First-principles data

cubic intermetallic NiAl (space group Pm-3m, no. 221), in biaxial tension in (100), equal strains in the plane, free along its normal | r2SCAN | stiffness of the softest long-wavelength acoustic wave (at 4% biaxial strain): 17.3 GPa | stiffness of the softest long-wavelength acoustic wave (at 6% biaxial strain): 11.5 GPa
cubic Si (space group Fd-3m, no. 227), in tension along [210], other stresses relaxed | r2SCAN | stiffness of the softest long-wavelength acoustic wave (at 20% tensile strain): 6.1 GPa
tetragonal intermetallic Ru2Al3 (space group I4/mmm, no. 139), Os2Al3-type structure, in tension along [001], other stresses relaxed | r2SCAN | stiffness of the softest long-wavelength acoustic wave (at 15% tensile strain): 23.6 GPa
cubic cobalt silicide (CoSi2) (space group Fm-3m, no. 225), fluorite-type structure, in tension along [110], other stresses relaxed | r2SCAN (remark: past the first instability in r2SCAN) | stiffness of the softest long-wavelength acoustic wave (at 15% tensile strain): -13.3 GPa
cubic W (space group Im-3m, no. 229), in biaxial tension in (110), equal strains in the plane, free along its normal | r2SCAN (remark: past the first instability in r2SCAN) | stiffness of the softest long-wavelength acoustic wave (at 10% biaxial strain): -10.6 GPa
cubic Cu (space group Fm-3m, no. 225), under a constant hydrostatic pressure of 8 GPa, in tension along [111], other stresses relaxed, stress and strain counted from the hydrostatic state | r2SCAN | stiffness of the softest long-wavelength acoustic wave (at 7.5% tensile strain): 12.3 GPa | stiffness of the softest long-wavelength acoustic wave (at 10% tensile strain): 3.7 GPa
tetragonal zirconium oxide (ZrO2) (space group P4_2/nmc, no. 137), tetragonal structure, in shear on (010) along [001], other stresses relaxed | r2SCAN | stiffness of the softest long-wavelength acoustic wave (at 5.2% shear strain): -1.5 GPa
hexagonal Ru (space group P6_3/mmc, no. 194), in tension along [10-11], other stresses relaxed | r2SCAN | stiffness of the softest long-wavelength acoustic wave (at 8.8% tensile strain): 39.9 GPa
hexagonal tantalum nitride (TaN) (space group P-6m2, no. 187), WC-type structure, in compression along [0001], other stresses relaxed | r2SCAN | stiffness of the softest long-wavelength acoustic wave (at 16% compressive strain): 141.5 GPa | stiffness of the softest long-wavelength acoustic wave (at 20% compressive strain): 19.1 GPa
cubic zirconium nitride (ZrN) (space group Fm-3m, no. 225), in shear on (001) along [110], other stresses relaxed | r2SCAN | stiffness of the softest long-wavelength acoustic wave (at 24.5% shear strain): 42.2 GPa
hexagonal gallium nitride (GaN) (space group P6_3mc, no. 186), wurtzite structure, in shear on (11-22) along [11-2-3], other stresses relaxed | r2SCAN | stiffness of the softest long-wavelength acoustic wave (at 21% shear strain): 26.5 GPa
hexagonal SiC (space group P6_3mc, no. 186), 4H polytype, in tension along [10-11], other stresses relaxed | r2SCAN | stiffness of the softest long-wavelength acoustic wave (at 17.5% tensile strain): 55.0 GPa
cubic aluminum arsenide (AlAs) (space group F-43m, no. 216), in tension along [100], other stresses relaxed | r2SCAN | stiffness of the softest long-wavelength acoustic wave (at 30% tensile strain): 2.1 GPa
cubic Rh (space group Fm-3m, no. 225), under a constant hydrostatic pressure of 4 GPa, in tension along [100], other stresses relaxed, stress and strain counted from the hydrostatic state | r2SCAN (remark: run without spin, though a magnetic state lies lower at the highest stress) | stiffness of the softest long-wavelength acoustic wave (at 10% tensile strain): 81.3 GPa
LiNbO3 (space group R3c), LiNbO3-type structure, in tension along [10-1-1], other stresses relaxed | r2SCAN | stiffness of the softest long-wavelength acoustic wave (at 8.8% tensile strain): 7.5 GPa
cubic indium phosphide (InP) (space group F-43m, no. 216), under a constant hydrostatic pressure of 4 GPa, in tension along [111], other stresses relaxed, stress and strain counted from the hydrostatic state | r2SCAN | stiffness of the softest long-wavelength acoustic wave (at 10% tensile strain): 16.2 GPa | stiffness of the softest long-wavelength acoustic wave (at 15% tensile strain): 12.6 GPa
trigonal SiO2 (space group P3_121, no. 152), α-quartz structure, in tension along [0001], other stresses relaxed | r2SCAN (remark: past the first instability in r2SCAN) | stiffness of the softest long-wavelength acoustic wave (at 47.5% tensile strain): 9.0 GPa
tetragonal molybdenum silicide (MoSi2) (space group I4/mmm, no. 139), C11b structure, under a constant hydrostatic pressure of 4 GPa, in shear on (110) along [1-11], other stresses relaxed, stress and strain counted from the hydrostatic state | r2SCAN | stiffness of the softest long-wavelength acoustic wave (at 21% shear strain): 52.8 GPa
cubic intermetallic RuAl (space group Pm-3m, no. 221), under a constant hydrostatic pressure of 4 GPa, in shear on (110) along [001], other stresses relaxed, stress and strain counted from the hydrostatic state | r2SCAN (remark: run without spin, though a magnetic state lies lower at the highest stress) | stiffness of the softest long-wavelength acoustic wave (at 14% shear strain): 61.4 GPa | stiffness of the softest long-wavelength acoustic wave (at 17.5% shear strain): 42.6 GPa
tetragonal tungsten silicide (WSi2) (space group I4/mmm, no. 139), C11b structure, in biaxial tension in (110), equal strains in the plane, free along its normal | r2SCAN | stiffness of the softest long-wavelength acoustic wave (at 8% biaxial strain): 107.1 GPa
hexagonal Si3N4 (space group P6_3/m, no. 176), β-Si3N4-type structure, in compression along [10-10], other stresses relaxed | r2SCAN | stiffness of the softest long-wavelength acoustic wave (at 12% compressive strain): 33.8 GPa
rhombohedral aluminum oxide (Al2O3) (space group R-3c, no. 167), corundum-type structure, in biaxial tension in (10-10), equal strains in the plane, free along its normal | r2SCAN (remark: past the first instability in r2SCAN) | stiffness of the softest long-wavelength acoustic wave (at 9.4% biaxial strain): -91.2 GPa
trigonal lanthanum oxide (La2O3) (space group P-3m1, no. 164), A-type structure, in tension along [0001], other stresses relaxed | r2SCAN | stiffness of the softest long-wavelength acoustic wave (at 15% tensile strain): 2.1 GPa
monoclinic gallium oxide (Ga2O3) (space group C2/m, no. 12), β-gallia-type structure, axes b < c < a, β = 104°, in compression along [010], other stresses relaxed | r2SCAN (remark: past the first instability in r2SCAN) | stiffness of the softest long-wavelength acoustic wave (at 12% compressive strain): -6.7 GPa | stiffness of the softest long-wavelength acoustic wave (at 20% compressive strain): -81.1 GPa | stiffness of the softest long-wavelength acoustic wave (at 30% compressive strain): -239.4 GPa
cubic Ir (space group Fm-3m, no. 225), in biaxial tension in (100), equal strains in the plane, free along its normal | r2SCAN | stiffness of the softest long-wavelength acoustic wave (at 6% biaxial strain): 106.8 GPa
Al (space group Fm-3m), in tension along [111], other stresses relaxed | r2SCAN (remark: past the first instability in r2SCAN) | stiffness of the softest long-wavelength acoustic wave (at 17.5% tensile strain): 5.3 GPa | stiffness of the softest long-wavelength acoustic wave (at 20% tensile strain): 1.1 GPa